Simulation summary

At the PBEsol level, Mg2CaAs2 [P-3m1, No. 164] shows an electron band mass of 0.36 m0. According to r²SCAN, AlB2N2P [P3m1] (-3% biaxial strain in the (0001) plane, other dimensions held) has a ⟨dNN⟩ of 1.636 Å, a shortest center-to-vertex distance in the Al coordination polyhedron of 1.813 Å and a maximum first-shell Al–neighbour separation r_max of 1.813 Å. According to r²SCAN, half-Heusler PtHfGe (uniaxially strained by +1.6% along [001]) has a calculated band gap Eg of 1.25 eV. According to PET-MAD-S 1.6 (machine-learned potential), Sn2GeSi [P-4m2] (+3% uniaxial strain along [001]) has a volume per atom of 28.4 Å^3/atom. In the lab, SnO2 (P42/mnm) shows a band gap of 3.6 eV (n-type). According to HSE06, fluorite-type SnO2 [Fm-3m] has a calculated direct gap Eg,dir of 2.997 eV. According to PBEsol, AgCu3O2 [R-3m, No. 166] has a Hill-averaged shear modulus GH of 10.69 GPa, a polycrystalline Young's modulus (Hill) of 30.83 GPa, a maximum phonon frequency at Γ (simulation cell) of 629.1 1/cm, a VRH Poisson's ratio of 0.442, a speed of sound (longitudinal, polycrystalline) of 3.939 km s⁻¹ and a shear sound speed (polycrystalline) of 1.268 km s⁻¹. According to GFN1-xTB (tight binding), InGaAsP3 [P3m1] has a B0 of 62 GPa. According to HSE06@PBE, ZrLi2N2 [P-3m1, No. 164] (ε_biax = +1.6% in the (0001) plane, all other strains zero) has a calculated direct gap Eg,dir of 3.814 eV.